Simulation summary

At the DFT-PBEsol level, Mn2Fe3In3 in Pmmm (remark: doubtful: it relaxed to a cell whose proportions differ from the given one's by over 8%) shows a density of states within about 0.2 eV of the Fermi energy of 0.784 states/eV per atom, a spin polarization around the Fermi energy of -47.84 % and a largest atomic spin magnetic moment of 2.846 μB.
According to EAM (force field), CoNi2 in P-3m1 has an elastic tensor component C44 of 67.43 GPa, a Hill-averaged Poisson ratio of 0.310, a longitudinal wave velocity of the polycrystalline aggregate of 5.649 km/s, a S-wave velocity of the polycrystalline material of 2.963 km/s and a Debye characteristic temperature from elastic data of 443.8 K.